First-principles data

Within DFT-PBEsol, the (010) ordered Ga0.5Al0.5As0.5Sb0.5 surface [Cm] (film 10.6 angstroms in thickness) is found to have a WF of 4.42 eV.
Within PET-OMat-S (machine-learned potential), the (11-20) MgTi5 surface [P-6m2] (film 8.8 angstroms in thickness) is found to have a surface energy of 1.56 J/m^2.
Within DFT-PBEsol, the (10-10) surface of BaPdAg2In4 [R-3m] (6.7 Å film) is found to have an electronic density of states near the Fermi level (within about 0.2 eV) of 0.451 states/eV per atom.
Within DFT-r2SCAN, neutral interstitial argon (Ar(i)) in As2AuCs3K2 [R-3m] (32-site supercell, all Δμ = 0 relative to the elemental phases) is found to have a formation energy of 1.50 eV.
The (001) surface of CuCo2As2O8 [P-1] (18.7 Å film) was studied in DFT-HSE06, where its calculated band gap Eg equals 2.71 eV.
rock-salt CeN was studied in optPBE-vdW, where its calculated band gap Eg equals 0.00 eV. In the lab, it shows a band gap of 0 eV (a metal, no gap).
The (100) surface of Cs2TlVSe4 [I-42m] (8.4 Å film) was studied in vdW-DF2, where its conduction band minimum below the vacuum level equals 3.87 eV.
Within DFT-PBEsol, a rhodium-for-titanium substitution (RhTi) in Cr2Ti [Fd-3m] (sublattice concentration 1/8) is found to have a substitution energy E_sub of 0.58 eV.